Simulation summary

Formula & Symmetry & Theory & Result \\
\hline
PdGeTe3 & No. 166 & r2SCAN+rVV10 & energy per unit area required to peel a layer from the bulk 29.3 meV/Å^2; non-dispersion part of the exfoliation energy 10.4 meV/Å^2 \\
Cr5Ga4Se12 & No. 10 & r2SCAN+rVV10 & energy per unit area required to peel a layer from the bulk 17.6 meV/Å^2 \\
BC19N4 & No. 8 & r2SCAN+U+rVV10 & energy per unit area required to peel a layer from the bulk 65.2 meV/Å^2; non-dispersion part of the exfoliation energy 46.9 meV/Å^2 \\
2H-NbS2 & P63/mmc & r2SCAN+rVV10 & energy per unit area required to peel a layer from the bulk 22.9 meV/Å^2 \\
BiS2 & No. 12 & r2SCAN+rVV10 & energy per unit area required to peel a layer from the bulk 28.4 meV/Å^2; non-dispersion part of the exfoliation energy 12.9 meV/Å^2 \\
UO6S & No. 12 & r2SCAN+rVV10 & energy per unit area required to peel a layer from the bulk 14.5 meV/Å^2; non-dispersion part of the exfoliation energy 2.2 meV/Å^2 \\
GaAgP2S6 & No. 149 & r2SCAN+rVV10 & energy per unit area required to peel a layer from the bulk 16.8 meV/Å^2 \\
VSe5 & Cmcm & r2SCAN+rVV10 & energy per unit area required to peel a layer from the bulk 17.4 meV/Å^2 \\
Zr3CsTe2 & No. 129 & rev-vdW-DF2 & energy per unit area required to peel a layer from the bulk 10.8 meV/Å^2 \\
Pd2CdTe6 & No. 148 & r2SCAN+rVV10 & energy per unit area required to peel a layer from the bulk 37.6 meV/Å^2; non-dispersion part of the exfoliation energy 21.0 meV/Å^2 \\
GeSe & Pca21 & r2SCAN+D4 & energy per unit area required to peel a layer from the bulk 22.9 meV/Å^2 \\
Ta5SeS & No. 107 & r2SCAN+D4 & energy per unit area required to peel a layer from the bulk 29.2 meV/Å^2; non-dispersion part of the exfoliation energy 11.0 meV/Å^2 \\
Pd4SbTe6I & No. 156 & r2SCAN+rVV10 & energy per unit area required to peel a layer from the bulk 26.5 meV/Å^2; non-dispersion part of the exfoliation energy 7.1 meV/Å^2 \\
Mg10C9N18BrCl & No. 10 & r2SCAN+rVV10 & energy per unit area required to peel a layer from the bulk 15.9 meV/Å^2 \\
NiCrTe4 & C2/m & r2SCAN+rVV10 & energy per unit area required to peel a layer from the bulk 28.4 meV/Å^2 \\
In2Se7 & P21/c & r2SCAN+D4 & energy per unit area required to peel a layer from the bulk 15.0 meV/Å^2 \\
CoCrO4 & R-3 & r2SCAN+U+rVV10 & energy per unit area required to peel a layer from the bulk 11.8 meV/Å^2 \\
MnF2 & No. 164 & r2SCAN+rVV10 & energy per unit area required to peel a layer from the bulk 27.3 meV/Å^2 \\
SnOHF3 & No. 11 & r2SCAN+rVV10 & energy per unit area required to peel a layer from the bulk 25.9 meV/Å^2; non-dispersion part of the exfoliation energy 13.1 meV/Å^2 \\
CoHPO3 & No. 148 & r2SCAN+U+rVV10 & energy per unit area required to peel a layer from the bulk 17.5 meV/Å^2 \\
Bi3Se4 & No. 166 & r2SCAN+D4 & energy per unit area required to peel a layer from the bulk 15.9 meV/Å^2; non-dispersion part of the exfoliation energy 4.7 meV/Å^2 \\
Cu8Ba8KP8 & No. 164 & r2SCAN+rVV10 & energy per unit area required to peel a layer from the bulk 36.8 meV/Å^2; non-dispersion part of the exfoliation energy 29.8 meV/Å^2 \\
Nb4Ti2N3Cl5F & No. 7 & r2SCAN+D4 & energy per unit area required to peel a layer from the bulk 11.5 meV/Å^2 \\
HfSb6SiTe12 & No. 156 & r2SCAN+rVV10 & energy per unit area required to peel a layer from the bulk 26.4 meV/Å^2; non-dispersion part of the exfoliation energy 8.6 meV/Å^2 \\
Ta4Co2Se13 & No. 12 & r2SCAN+rVV10 & energy per unit area required to peel a layer from the bulk 20.9 meV/Å^2; non-dispersion part of the exfoliation energy 4 meV/Å^2 \\